DFT results

When Sr2CdO3 (P-3m1) (on the lattice of Ca2CdO3) is calculated with DFT-HSE06, the theoretical VBM–CBM gap is 4.21 eV.
We ran DFT-HSE06 on CaSnO3 (Cmcm) and found that its heat of formation is -2.26 eV/atom.
When Mg2LiAlSe4 (Cm) is calculated with DFT-r2SCAN, the ε(0) is 7.2.
We ran DFT-r2SCAN on Pt6SnPb5 (R32) (-1.5% biaxial strain in the (0001) plane) and found that its mean atomic volume is 21.5 Å3/atom.
When NaSbSe$_2$ (R-3m) ((11-20)-plane biaxial strain: +1.5%, cell clamped out of plane) is calculated with DFT-HSE06 (remark: without LO-TO splitting), the top zone-centre optical mode is 192 cm^-1.
We ran PET-OMAD-S (machine-learned potential) on intermetallic TiPd$_2$Zn (P4/mmm) and found that its C$_{11}$ is 151.2 GPa, its C$_{12}$ is 166.7 GPa, its C$_{13}$ is 128.0 GPa, its C$_{33}$ is 220.7 GPa and its C$_{44}$ is 59.28 GPa.
When Hg4Se3S (Amm2) (at 4 GPa) is calculated with DFT-r2SCAN, the largest S–ligand distance in the first coordination shell is 2.585 Å and the volumetric strain is -7.407 %.
Experiment gives AuSn2 (Pbca) a formation enthalpy of -10.14 kcal/mol (298.15 K). When intermetallic AuSn$_2$ (Fm-3m) is calculated with PET-OMat-S (machine-learned potential), the heat of formation is -0.14 eV/atom.
We ran HISS on ordered Hg$_{0.5}$Zn$_{0.5}$Se (Pmn2$_1$) and found that its theoretical lowest direct bandgap is 1.210 eV.
When ordered Mg$_{0.4}$Hg$_{0.2}$Zn$_{0.4}$Te (R3m) ([0001], [11-20] shear strain component = +2.25%) is calculated with DFT-HSE06, the wavenumber of the lowest-lying optical phonon at the Brillouin zone centre (negative if imaginary) is 19.02 cm^-1.
When ordered Ge$_{0.1}$Si$_{0.9}$ (R3m) is calculated with DFT-PBEsol, the heat of formation is 0.00 eV/atom.
We ran DFT-PBEsol on palladium fluoride (PdF$_4$) (Fdd2) (biaxial ε$_∥$ = +1.6%, (001) plane) (remark: doubtful) and found that its orientationally averaged electronic relative permittivity ε$_r$,∞ is 5.239 and its directionally averaged long-wavelength refractive index is 2.289.
When molybdenum indium carbide (Mo$_2$InC) (R3m) is calculated with AM05, the mean density of states in a window of roughly ±0.2 eV centred on E$_F$ is 0.578 states/eV per atom and the mean Fermi velocity ⟨v$_F$⟩ is 4.482 10⁵ m/s.
We ran MACE-MPA-0+D3(BJ) (machine-learned potential) on As$_2$SSe$_2$ (R-3m) and found that its heat of formation is -0.17 eV/atom.
When LuInSi$_2$O$_7$ (C2) is calculated with DFT (LDA), the hole effective mass m$_h$* harmonically averaged over directions is 2.876 mₑ, the Hill shear modulus is 63.99 GPa, the Hill-averaged Young's modulus is 169.8 GPa, the highest Gamma-point phonon wavenumber of the calculated cell is 1111 cm^-1, the E$_{mix}$ (ref. In$_2$Si$_2$O$_7$ and Lu$_2$Si$_2$O$_7$, both C2/m) is 5.902 meV/atom and the ν$_H$ is 0.326.
When barium indium rhodium oxide (Ba$_2$InRh$_3$O$_8$) (R3m) is calculated with PBE0-1/3, the bulk elastic modulus is 131 GPa.
We ran PET-OMAD-S (machine-learned potential) on intermetallic Ta$_3$Ru (Fm-3m) and found that its heat of formation is -0.20 eV/atom.
We ran PBE0 on Al$_3$BP$_4$ (R3m) and found that its theoretical VBM–CBM gap is 2.57 eV.
When intermetallic Ni$_2$InSn (P4/mmm) is calculated with PBEsol+DMFT, the largest long-lived d-shell local moment in the paramagnetic state is 0.021 μ_B, the maximum instantaneous local moment of a d shell is 0.919 μ_B and the quasiparticle mass enhancement is 1.181.
We ran DFT-PBEsol on MgRh2In (Fm-3m) (remark: doubtful) and found that its mean Fermi velocity ⟨v$_F$⟩ is 6.880 10⁵ m/s.
We ran DFT-r2SCAN on L21 ScAu$_2$Al (remark: doubtful: two programs disagree under PBEsol) and found that its electrical resistivity at 300 K is 41.4 uOhm cm.
When magnesium cadmium zinc sulfide (MgCdZnS$_3$) (R3m) is calculated with DFT-r2SCAN, the wavenumber of the lowest-lying optical phonon at the Brillouin zone centre (negative if imaginary) is 45.01 cm^-1, the lattice thermal conductivity (κ$_{xx}$ + κ$_{yy}$ + κ$_{zz}$)/3 at 300 K is 8.957 W/mK, the lattice contribution to the thermal conductivity normal to the c axis at 300 K is 10.15 W/mK, the phonon thermal conductivity along the c-axis at 300 K is 6.566 W/mK and the mean phonon thermal conductivity κ$_{ph}$ at 300 K, excluding phonon-isotope scattering is 9.307 W/mK.
When intermetallic Ti$_2$Zn$_5$Ir (I4/mmm) is calculated with PET-OMAD-S (machine-learned potential), the bulk elastic modulus is 136 GPa.
We ran PET-OMat-S (machine-learned potential) on intermetallic Zr$_3$PdAu$_5$Al$_3$ (Imm2) and found that its wavenumber of the lowest-lying optical phonon at the Brillouin zone centre (negative if imaginary) is 29.46 cm^-1.